Simulation summary

pyrite-type osmium dioxide, structure optimized with r2SCAN
functional: r²SCAN + Boltzmann transport with a constant mean free path
remark: this method missed its lab check
apparent Hall density at T = 295 K based on the magnitude of the average R_H: 1.08 ×10²² cm⁻³
μ_H(295 K) per nm of mean free path: 3.90 cm2/V·s

Al2Ge2Sr3 (Immm, No. 71), r²SCAN geometry, a < b < c setting
functional: r²SCAN + SOC + Boltzmann transport with a constant mean free path
remark: the same calculation in r2SCAN missed its lab check; so anisotropic that a polycrystal's value can lie far from the mean
apparent Hall density at T = 295 K based on the magnitude of the average R_H: 2.96 ×10²² cm⁻³
μ_H(295 K) per nm of mean free path: 0.476 cm2/V·s

1212-type CaCu2O7Sr2Tl, structure optimized with r2SCAN
functional: r²SCAN + SOC + Boltzmann transport with a constant mean free path
remark: the same calculation in r2SCAN missed its lab check; so anisotropic that a polycrystal's value can lie far from the mean
apparent Hall density at T = 295 K based on the magnitude of the average R_H: 0.770 ×10²² cm⁻³
μ_H(295 K) per nm of mean free path: 2.13 cm2/V·s

CaRh2B2 (Fddd), r2SCAN structure, axes a < b < c
functional: r²SCAN + SOC + Boltzmann transport with a constant mean free path
remark: the same calculation in r2SCAN missed its lab check
apparent Hall density at T = 295 K based on the magnitude of the average R_H: 0.802 ×10²² cm⁻³
μ_H(295 K) per nm of mean free path: 1.91 cm2/V·s